DFT results

r²SCAN+U gives Mn$_3$V(PO$_4$)$_4$ in Pm, monoclinic a minimum phosphorus–oxygen bond distance d$_{min}$ of 1.50 Å, a minimum manganese–oxygen bond distance d$_{min}$ of 1.86 Å and a minimum vanadium–oxygen bond distance d$_{min}$ of 1.93 Å.

r2SCAN predicts that Pd$_5$AlSe in P4/mmm, tetragonal has a minimum palladium–selenium bond distance d$_{min}$ of 2.58 Å, a minimum palladium–aluminum bond distance d$_{min}$ of 2.71 Å and a d$_{NN}$(Pd–Pd) of 2.71 Å.

r2SCAN predicts that PuMg$_2$CrH$_8$ in P-3m1, trigonal has a minimum chromium–hydrogen bond distance d$_{min}$ of 1.67 Å, a minimum magnesium–hydrogen bond distance d$_{min}$ of 1.95 Å and a minimum plutonium–hydrogen bond distance d$_{min}$ of 2.40 Å.

r²SCAN+U+rVV10 predicts that Cs2CuCdBr6 in I4/mmm has a minimum copper–bromine bond distance d$_{min}$ of 2.45 Å, a minimum cadmium–bromine bond distance d$_{min}$ of 2.58 Å and a minimum cesium–bromine bond distance d$_{min}$ of 3.76 Å.

r2SCAN gives Y$_5$Mg$_4$Ga in P4/mmm, tetragonal a minimum yttrium–gallium bond distance d$_{min}$ of 3.13 Å and a minimum yttrium–magnesium bond distance d$_{min}$ of 3.27 Å.

r2SCAN gives Au$_2$ScO$_4$ in C2/c, monoclinic a minimum gold–oxygen bond distance d$_{min}$ of 2.01 Å and a minimum scandium–oxygen bond distance d$_{min}$ of 2.20 Å.

r2SCAN gives TaAl$_5$ in P6$_3$22, hexagonal a d$_{NN}$(Al–Al) of 2.78 Å and a minimum tantalum–aluminum bond distance d$_{min}$ of 2.78 Å.

r2SCAN predicts that Y3ScMg4 in P4/mmm has a minimum scandium–magnesium bond distance d$_{min}$ of 3.15 Å and a minimum yttrium–magnesium bond distance d$_{min}$ of 3.29 Å.

r²SCAN+rVV10 gives C$_7$H$_6$BNO$_2$ in P2$_1$/c, monoclinic a minimum hydrogen–oxygen bond distance d$_{min}$ of 0.98 Å, a minimum carbon–hydrogen bond distance d$_{min}$ of 1.08 Å, a minimum carbon–nitrogen bond distance d$_{min}$ of 1.16 Å, a minimum boron–oxygen bond distance d$_{min}$ of 1.35 Å and a d$_{NN}$(C–C) of 1.39 Å.

r²SCAN+rVV10 gives LiMgSeI in R3m, rhombohedral a minimum lithium–selenium bond distance d$_{min}$ of 2.48 Å, a minimum magnesium–selenium bond distance d$_{min}$ of 2.56 Å and a minimum lithium–iodine bond distance d$_{min}$ of 2.73 Å.

r2SCAN gives La$_5$Zn$_2$Sn in I4/mcm, tetragonal a minimum lanthanum–zinc bond distance d$_{min}$ of 3.16 Å and a minimum lanthanum–tin bond distance d$_{min}$ of 3.33 Å.

r2SCAN predicts that IrSnBi in F-43m, cubic has a minimum iridium–bismuth bond distance d$_{min}$ of 2.83 Å and a minimum iridium–tin bond distance d$_{min}$ of 2.83 Å.

r2SCAN gives Sr$_2$HfSnO$_6$ in P2$_1$/c, monoclinic a minimum tin–oxygen bond distance d$_{min}$ of 2.06 Å, a minimum hafnium–oxygen bond distance d$_{min}$ of 2.07 Å and a minimum strontium–oxygen bond distance d$_{min}$ of 2.54 Å.

r2SCAN predicts that Pd$_4$Pt$_3$Au$_2$ in C2/m, monoclinic has a d$_{NN}$(Au–Au) of 2.78 Å, a d$_{NN}$(Pd–Pd) of 2.78 Å and a d$_{NN}$(Pt–Pt) of 2.78 Å.

r²SCAN+rVV10 gives C$_{18}$H$_{20}$CuN$_2$O$_{10}$S$_2$ in P-1, triclinic a minimum hydrogen–oxygen bond distance d$_{min}$ of 1.05 Å, a minimum hydrogen–carbon bond distance d$_{min}$ of 1.08 Å, a minimum carbon–oxygen bond distance d$_{min}$ of 1.22 Å, a minimum nitrogen–carbon bond distance d$_{min}$ of 1.33 Å, a d$_{NN}$(C–C) of 1.38 Å and a minimum oxygen–sulfur bond distance d$_{min}$ of 1.53 Å.

r²SCAN+rVV10 gives KAgScBr$_6$ in C2, monoclinic a minimum scandium–bromine bond distance d$_{min}$ of 2.56 Å, a minimum silver–bromine bond distance d$_{min}$ of 2.61 Å and a minimum potassium–bromine bond distance d$_{min}$ of 3.22 Å.

r2SCAN predicts that Sr$_3$Ga$_{11}$ in Immm, orthorhombic has a d$_{NN}$(Ga–Ga) of 2.62 Å and a minimum strontium–gallium bond distance d$_{min}$ of 3.24 Å.

r²SCAN+rVV10 predicts that NaTlF$_2$ in P4/nmm, tetragonal has a minimum sodium–fluorine bond distance d$_{min}$ of 2.13 Å and a minimum thallium–fluorine bond distance d$_{min}$ of 2.58 Å.

r2SCAN predicts that WNi$_8$ in I4/mmm, tetragonal has a d$_{NN}$(Ni–Ni) of 2.48 Å and a minimum tungsten–nickel bond distance d$_{min}$ of 2.49 Å.

r2SCAN predicts that La2Ru5Ga9 in I4/mmm has a minimum ruthenium–gallium bond distance d$_{min}$ of 2.42 Å, a d$_{NN}$(Ga–Ga) of 2.58 Å and a minimum lanthanum–gallium bond distance d$_{min}$ of 3.08 Å.

r2SCAN gives DyHfF$_7$ in P2$_1$, monoclinic a minimum hafnium–fluorine bond distance d$_{min}$ of 1.99 Å and a minimum dysprosium–fluorine bond distance d$_{min}$ of 2.17 Å.

r²SCAN+U predicts that Cs$_2$RbNpF$_8$ in I-4m2, tetragonal has a minimum neptunium–fluorine bond distance d$_{min}$ of 2.19 Å, a minimum rubidium–fluorine bond distance d$_{min}$ of 2.92 Å and a minimum cesium–fluorine bond distance d$_{min}$ of 2.95 Å.

r²SCAN+rVV10 gives USeBr in P-1, triclinic a minimum uranium–selenium bond distance d$_{min}$ of 2.93 Å and a minimum uranium–bromine bond distance d$_{min}$ of 3.05 Å.

r2SCAN predicts that SrPd$_2$F$_8$ in C2/m, monoclinic has a minimum palladium–fluorine bond distance d$_{min}$ of 1.93 Å and a minimum strontium–fluorine bond distance d$_{min}$ of 2.39 Å.